Calculated properties

G0W0@ωB97X-D3(BJ)//ωB97X-D3(BJ) gives gaseous BMe2Et (name: ethyldimethylborane) an IE of occupied level 7, numbered from the top with degenerate levels merged of 14.1 eV, an IE of occupied level 8, numbered from the top with degenerate levels merged of 14.8 eV, an IE of occupied level 9, numbered from the top with degenerate levels merged of 15.3 eV and an IE of occupied level 10, numbered from the top with degenerate levels merged of 15.5 eV.

G0W0@ωB97X-D3(BJ)//ωB97X-D3(BJ) gives gaseous WMe5 (name: pentamethyltungsten) (remark: not checked against measurements) an IE of occupied level 7, numbered from the top with degenerate levels merged of 13.0 eV, an IE of occupied level 8, numbered from the top with degenerate levels merged of 13.4 eV, an IE of occupied level 9, numbered from the top with degenerate levels merged of 13.6 eV, an IE of occupied level 10, numbered from the top with degenerate levels merged of 14.1 eV, an IE of occupied level 11, numbered from the top with degenerate levels merged of 14.6 eV and an IE of occupied level 12, numbered from the top with degenerate levels merged of 21.2 eV.

G0W0@ωB97X-D3(BJ)//ωB97X-D3(BJ) gives gaseous CH3CF=CH2 (name: 2-fluoropropene) an IE of occupied level 7, numbered from the top with degenerate levels merged of 17.0 eV, an IE of occupied level 8, numbered from the top with degenerate levels merged of 17.1 eV and an IE of occupied level 9, numbered from the top with degenerate levels merged of 19.8 eV.

G0W0@ωB97X-D3(BJ)//ωB97X-D3(BJ) gives gaseous NbO(NH2)2 (name: diamidooxoniobium) (remark: not checked against measurements) an IE of occupied level 7, numbered from the top with degenerate levels merged of 13.6 eV, an IE of occupied level 8, numbered from the top with degenerate levels merged of 14.0 eV, an IE of occupied level 9, numbered from the top with degenerate levels merged of 16.6 eV, an IE of occupied level 10, numbered from the top with degenerate levels merged of 26.1 eV and an IE of occupied level 11, numbered from the top with degenerate levels merged of 26.5 eV.

G0W0@ωB97X-D3(BJ)//ωB97X-D3(BJ) gives gaseous P(tBu) (name: (tert-butyl)phosphorus) (remark: not checked against measurements) an IE of occupied level 7, numbered from the top with degenerate levels merged of 14.3 eV, an IE of occupied level 8, numbered from the top with degenerate levels merged of 15.1 eV, an IE of occupied level 9, numbered from the top with degenerate levels merged of 15.4 eV, an IE of occupied level 10, numbered from the top with degenerate levels merged of 16.8 eV, an IE of occupied level 11, numbered from the top with degenerate levels merged of 17.4 eV and an IE of occupied level 12, numbered from the top with degenerate levels merged of 19.3 eV.

G0W0@ωB97X-D3(BJ)//ωB97X-D3(BJ) predicts that gaseous Se(OMe) (name: methoxoselenium) (remark: not checked against measurements) has an IE of occupied level 7, numbered from the top with degenerate levels merged of 15.7 eV, an IE of occupied level 8, numbered from the top with degenerate levels merged of 16.2 eV, an IE of occupied level 9, numbered from the top with degenerate levels merged of 16.3 eV, an IE of occupied level 10, numbered from the top with degenerate levels merged of 20.5 eV, an IE of occupied level 11, numbered from the top with degenerate levels merged of 21.3 eV and an IE of occupied level 12, numbered from the top with degenerate levels merged of 23.3 eV.

G0W0@ωB97X-D3(BJ)//ωB97X-D3(BJ) gives gaseous CHCl=CHCl (name: (Z)-1,2-dichloroethylene) an IE of occupied level 7, numbered from the top with degenerate levels merged of 15.9 eV, an IE of occupied level 8, numbered from the top with degenerate levels merged of 17.5 eV and an IE of occupied level 9, numbered from the top with degenerate levels merged of 19.3 eV.

G0W0@ωB97X-D3(BJ)//ωB97X-D3(BJ) gives gaseous CHCl2I (name: dichloroiodomethane) an IE of occupied level 7, numbered from the top with degenerate levels merged of 16.7 eV.

G0W0@ωB97X-D3(BJ)//ωB97X-D3(BJ) gives gaseous StBu (name: tert-butanethiyl radical) (remark: not checked against measurements) an IE of occupied level 7, numbered from the top with degenerate levels merged of 13.5 eV, an IE of occupied level 8, numbered from the top with degenerate levels merged of 14.2 eV, an IE of occupied level 9, numbered from the top with degenerate levels merged of 15.5 eV, an IE of occupied level 10, numbered from the top with degenerate levels merged of 15.6 eV, an IE of occupied level 11, numbered from the top with degenerate levels merged of 17.9 eV and an IE of occupied level 12, numbered from the top with degenerate levels merged of 21.2 eV.

G0W0@ωB97X-D3(BJ)//ωB97X-D3(BJ) gives gaseous Sc(OH)(OEt)2 (name: diethoxo(hydroxo)scandium) (remark: not checked against measurements) an IE of occupied level 7, numbered from the top with degenerate levels merged of 15.2 eV, an IE of occupied level 8, numbered from the top with degenerate levels merged of 15.5 eV, an IE of occupied level 9, numbered from the top with degenerate levels merged of 15.8 eV, an IE of occupied level 10, numbered from the top with degenerate levels merged of 15.9 eV, an IE of occupied level 11, numbered from the top with degenerate levels merged of 19.9 eV and an IE of occupied level 12, numbered from the top with degenerate levels merged of 23.6 eV.

G0W0@ωB97X-D3(BJ)//ωB97X-D3(BJ) predicts that gaseous AsH(NHMe)2 (name: bis(methylamino)arsine) has an IE of occupied level 7, numbered from the top with degenerate levels merged of 14.6 eV, an IE of occupied level 8, numbered from the top with degenerate levels merged of 14.8 eV, an IE of occupied level 9, numbered from the top with degenerate levels merged of 15.2 eV, an IE of occupied level 10, numbered from the top with degenerate levels merged of 15.8 eV, an IE of occupied level 11, numbered from the top with degenerate levels merged of 16.5 eV and an IE of occupied level 12, numbered from the top with degenerate levels merged of 19.3 eV.

G0W0@ωB97X-D3(BJ)//ωB97X-D3(BJ) predicts that gaseous Ru(CO)(NH3) (name: ammine(carbonyl)ruthenium) (remark: not checked against measurements) has an IE of occupied level 7, numbered from the top with degenerate levels merged of 12.6 eV, an IE of occupied level 8, numbered from the top with degenerate levels merged of 13.7 eV, an IE of occupied level 9, numbered from the top with degenerate levels merged of 14.3 eV, an IE of occupied level 10, numbered from the top with degenerate levels merged of 17.1 eV, an IE of occupied level 11, numbered from the top with degenerate levels merged of 18.3 eV and an IE of occupied level 12, numbered from the top with degenerate levels merged of 29.4 eV.

G0W0@ωB97X-D3(BJ)//ωB97X-D3(BJ) predicts that gaseous ScCl2Br (name: bromodichloroscandium) (remark: not checked against measurements) has an IE of occupied level 7, numbered from the top with degenerate levels merged of 23.6 eV and an IE of occupied level 8, numbered from the top with degenerate levels merged of 24.5 eV.

G0W0@ωB97X-D3(BJ)//ωB97X-D3(BJ) gives gaseous MoOCl(OtBu) (name: (tert-butoxo)chlorooxomolybdenum) (remark: not checked against measurements) an IE of occupied level 7, numbered from the top with degenerate levels merged of 11.5 eV, an IE of occupied level 8, numbered from the top with degenerate levels merged of 12.2 eV, an IE of occupied level 9, numbered from the top with degenerate levels merged of 12.3 eV, an IE of occupied level 10, numbered from the top with degenerate levels merged of 13.0 eV, an IE of occupied level 11, numbered from the top with degenerate levels merged of 13.1 eV and an IE of occupied level 12, numbered from the top with degenerate levels merged of 13.4 eV.

G0W0@ωB97X-D3(BJ)//ωB97X-D3(BJ) predicts that gaseous Mo(O)H (name: hydridooxomolybdenum) (remark: not checked against measurements) has an IE of occupied level 7, numbered from the top with degenerate levels merged of 13.2 eV, an IE of occupied level 8, numbered from the top with degenerate levels merged of 13.5 eV, an IE of occupied level 9, numbered from the top with degenerate levels merged of 13.7 eV and an IE of occupied level 10, numbered from the top with degenerate levels merged of 27.9 eV.

G0W0@ωB97X-D3(BJ)//ωB97X-D3(BJ) predicts that gaseous Ni(CO)2(CNMe) (name: dicarbonyl(methyl isocyanide)nickel) (remark: not checked against measurements) has an IE of occupied level 7, numbered from the top with degenerate levels merged of 13.6 eV, an IE of occupied level 8, numbered from the top with degenerate levels merged of 14.1 eV, an IE of occupied level 9, numbered from the top with degenerate levels merged of 15.3 eV, an IE of occupied level 10, numbered from the top with degenerate levels merged of 15.4 eV, an IE of occupied level 11, numbered from the top with degenerate levels merged of 16.8 eV and an IE of occupied level 12, numbered from the top with degenerate levels merged of 18.3 eV.

G0W0@ωB97X-D3(BJ)//ωB97X-D3(BJ) gives gaseous CuCl(SMe2) (name: chloro(dimethyl sulfide)copper) (remark: not checked against measurements) an IE of occupied level 7, numbered from the top with degenerate levels merged of 11.8 eV, an IE of occupied level 8, numbered from the top with degenerate levels merged of 13.5 eV, an IE of occupied level 9, numbered from the top with degenerate levels merged of 14.3 eV, an IE of occupied level 10, numbered from the top with degenerate levels merged of 15.7 eV, an IE of occupied level 11, numbered from the top with degenerate levels merged of 16.1 eV and an IE of occupied level 12, numbered from the top with degenerate levels merged of 16.7 eV.

G0W0@ωB97X-D3(BJ)//ωB97X-D3(BJ) predicts that gaseous Pd(acac)2 (name: bis(acetylacetonato)palladium) (remark: not checked against measurements) has an IE of occupied level 7, numbered from the top with degenerate levels merged of 9.9 eV, an IE of occupied level 8, numbered from the top with degenerate levels merged of 10.6 eV, an IE of occupied level 9, numbered from the top with degenerate levels merged of 11.0 eV, an IE of occupied level 10, numbered from the top with degenerate levels merged of 12.1 eV, an IE of occupied level 11, numbered from the top with degenerate levels merged of 12.3 eV and an IE of occupied level 12, numbered from the top with degenerate levels merged of 12.9 eV.

G0W0@ωB97X-D3(BJ)//ωB97X-D3(BJ) gives gaseous Si(vinyl)Cl3 (name: trichloro(vinyl)silane) an IE of occupied level 7, numbered from the top with degenerate levels merged of 14.6 eV, an IE of occupied level 8, numbered from the top with degenerate levels merged of 14.7 eV, an IE of occupied level 9, numbered from the top with degenerate levels merged of 15.3 eV, an IE of occupied level 10, numbered from the top with degenerate levels merged of 16.5 eV, an IE of occupied level 11, numbered from the top with degenerate levels merged of 17.8 eV and an IE of occupied level 12, numbered from the top with degenerate levels merged of 20.0 eV.

G0W0@ωB97X-D3(BJ)//ωB97X-D3(BJ) gives gaseous PH(CF3) (name: hydrido(trifluoromethyl)phosphorus) (remark: not checked against measurements) an IE of occupied level 7, numbered from the top with degenerate levels merged of 17.0 eV, an IE of occupied level 8, numbered from the top with degenerate levels merged of 18.0 eV, an IE of occupied level 9, numbered from the top with degenerate levels merged of 18.4 eV, an IE of occupied level 10, numbered from the top with degenerate levels merged of 20.3 eV, an IE of occupied level 11, numbered from the top with degenerate levels merged of 21.4 eV and an IE of occupied level 12, numbered from the top with degenerate levels merged of 21.9 eV.

G0W0@ωB97X-D3(BJ)//ωB97X-D3(BJ) gives gaseous RuS2 (name: ruthenium disulfide) (remark: not checked against measurements; a ground state's spin is unsure) an IE of occupied level 7, numbered from the top with degenerate levels merged of 10.5 eV, an IE of occupied level 8, numbered from the top with degenerate levels merged of 11.2 eV, an IE of occupied level 9, numbered from the top with degenerate levels merged of 11.6 eV, an IE of occupied level 10, numbered from the top with degenerate levels merged of 11.6 eV, an IE of occupied level 11, numbered from the top with degenerate levels merged of 11.8 eV and an IE of occupied level 12, numbered from the top with degenerate levels merged of 12.1 eV.

G0W0@ωB97X-D3(BJ)//ωB97X-D3(BJ) predicts that gaseous SO2Br2 (name: dibromodioxosulfur) has an IE of occupied level 7, numbered from the top with degenerate levels merged of 16.8 eV, an IE of occupied level 8, numbered from the top with degenerate levels merged of 17.5 eV and an IE of occupied level 9, numbered from the top with degenerate levels merged of 17.9 eV.

G0W0@ωB97X-D3(BJ)//ωB97X-D3(BJ) predicts that gaseous MeN=CH2 (name: N-methylmethanimine) has an IE of occupied level 7, numbered from the top with degenerate levels merged of 19.7 eV.

G0W0@ωB97X-D3(BJ)//ωB97X-D3(BJ) gives gaseous Ta(CF3)F4 (name: tetrafluoro(trifluoromethyl)tantalum) (remark: not checked against measurements) an IE of occupied level 7, numbered from the top with degenerate levels merged of 17.4 eV, an IE of occupied level 8, numbered from the top with degenerate levels merged of 17.9 eV, an IE of occupied level 9, numbered from the top with degenerate levels merged of 18.2 eV, an IE of occupied level 10, numbered from the top with degenerate levels merged of 19.8 eV, an IE of occupied level 11, numbered from the top with degenerate levels merged of 20.7 eV and an IE of occupied level 12, numbered from the top with degenerate levels merged of 23.9 eV.